YFe<sub>2</sub>B<sub>2</sub> in #139 / LDA (VWN) / total magnetic moment per atom: 0.19 μB per atom
LaCr<sub>2</sub>BO<sub>6</sub> in #155 / DFT (LDA) / total magnetic moment per atom: 0.00 μB per atom
MnNiCl<sub>4</sub> in #65 / DFT-r2SCAN / total magnetic moment per atom: 0.50 μB per atom
VNbO<sub>4</sub> in #115, cell parameters taken from LuNbO<sub>4</sub> / WC / total magnetic moment per atom: 0.33 μB per atom
MgCd<sub>2</sub>Mn<sub>3</sub>Te<sub>6</sub> in #123, at 2 gigapascals / DFT-PBEsol / total magnetic moment per atom: 1.14 μB per atom
NiMn<sub>2</sub>Zn in #123 / revPBE / total magnetic moment per atom: 1.92 μB per atom
MnNiAs<sub>2</sub> in #164, biaxial ε<sub>∥</sub> = -2.4%, (0001) plane / DFT-PBE (remark: not the ground state) / total magnetic moment per atom: 0.54 μB per atom
LuScFe<sub>2</sub>O<sub>6</sub> in #1 / DFT-r2SCAN / total magnetic moment per atom: 0.00 μB per atom